First-principles data

According to r2SCAN+SOC, HfTiMo2C4 in C2/m (-3% uniaxial strain along [010]) has a DOS within ~0.2 eV of E<sub>F</sub> of 0.259 states/eV per atom.